With r²SCAN, we obtain for an electron trapped by its own lattice distortion in Sr3SbBO3 (P63/mmc) (remark: no self-trapped carrier was found) a self-trapping energy of 0.00 eV.

Calculations on hole self-trapping in ordered MgTe0.25Se0.75 (R3m) with r2SCAN+rVV10 (remark: no self-trapped carrier was found) yield a self-trapping energy of 0.00 eV.

With r²SCAN, we obtain for an electron trapped by its own lattice distortion in Mg6SeS5 (C2/m) (remark: no self-trapped carrier was found) a self-trapping energy of 0.00 eV.

Calculations on an electron trapped by its own lattice distortion in DyPSe3S (P-1) with r2SCAN+rVV10 (remark: no self-trapped carrier was found) yield a self-trapping energy of 0.00 eV.